Calculated properties

crystal & space group & system & functional & result \\
\hline
CuGeAsS & R3m & (11-20) surface, 7.6 Å film & GGA-PBEsol & surface energy per unit area 0.6 J/m^2 \\
orthorhombic PtEr & Pnma & - & r²SCAN & magnetic moment 1.5 Bohr magnetons per atom \\
SnGe2STe2 & Pm & neutral Sn-on-S antisite (next to 4 Ge and 2 Sn), 24-atom cell & HSE & calculated widest band gap in the vicinity of the Fermi level 0.305 eV; calculated highest occupied to lowest unoccupied eigenvalue gap 0.000 eV \\
trigonal MoNb$_2$CN$_2$ & P3m1 & neutral N on the C site (N$_\text{C}$), supercell of 24 atoms & WC & density of states N(E) averaged over approximately E$_F$ ± 0.4 eV 0.186 states/eV per atom \\